First-principles data

crystal, symmetry, theory, result
I₆PaTi, "P-31m, #162", r2SCAN+U+rVV10, ΔE to next VB (same spin) 0.47 eV
BiFeO₅Sr₂, "Cmc2₁, #36", r2SCAN+U, ΔE to next VB (same spin) 0.00 eV
Cu₂FeGeSe₄, "I-42m, #121", r²SCAN, ΔE to next VB (same spin) 0.01 eV
La₃MnO₆S₃W, "P6₃/m, #176", r²SCAN, ΔE to next VB (same spin) 0.01 eV
CsMnI2Cl, P4/mmm, r2SCAN+U+rVV10, ΔE to next VB (same spin) 0.18 eV
CrLi₄NbO₆, "C2, #5", r2SCAN+U, ΔE to next VB (same spin) 0.00 eV
CuNb₂O₆, "C2/m, #12", r²SCAN, ΔE to next VB (same spin) 0.33 eV
usovite-type Ba₂CaCoF₁₄Fe₂, -, r2SCAN+U, ΔE to next VB (same spin) 0.00 eV; E_VBM − E_VBM(opposite spin) 0.78 eV
Ag₂F₈PdTl, "Cmmm, #65", r²SCAN, ΔE to next VB (same spin) 0.00 eV
Cs₂F₇Np₂O₄P, "P2₁/c, #14", r²SCAN, ΔE to next VB (same spin) 0.00 eV; E_VBM − E_VBM(opposite spin) 1.45 eV
Cm₅Nb₂O₁₂, "C2/m, #12", r²SCAN, ΔE to next VB (same spin) 1.14 eV
Ba₂CuF₁₄Mn₂, "C2/c, #15", r2SCAN+U, ΔE to next VB (same spin) 0.00 eV; E_VBM − E_VBM(opposite spin) 0.63 eV
Cl₈Fe₂Hg, "C2/m, #12", r2SCAN+U+rVV10, ΔE to next VB (same spin) 0.02 eV
AgCa₂F₈Hg, "P-1, #2", r²SCAN, ΔE to next VB (same spin) 0.04 eV
CuGdSe₂SrTe, "Cmcm, #63", r2SCAN+rVV10, ΔE to next VB (same spin) 0.09 eV
GeNa₂PuS₄, "P2/m, #10", r²SCAN, ΔE to next VB (same spin) 0.00 eV
Mg14NiCrO16, Pmmm, r2SCAN+U, ΔE to next VB (same spin) 1.85 eV
CsCe2Br6, P-31m, r2SCAN+U, ΔE to next VB (same spin) 0.98 eV
CrCmS3, Pnma, r²SCAN, ΔE to next VB (same spin) 0.00 eV
Cl₆NiRbRu, "P312, #149", r2SCAN+U+rVV10, ΔE to next VB (same spin) 0.00 eV
Ag2MnGeS4, Pna21, r²SCAN, ΔE to next VB (same spin) 0.00 eV
Ac2HgPuO8, P2/m, r²SCAN, ΔE to next VB (same spin) 0.00 eV
C2H5Cu2N5O5S, P21/c, r2SCAN+rVV10, ΔE to next VB (same spin) 0.00 eV
Li₂Pb₃S₆U, "C2/m, #12", r²SCAN, ΔE to next VB (same spin) 0.00 eV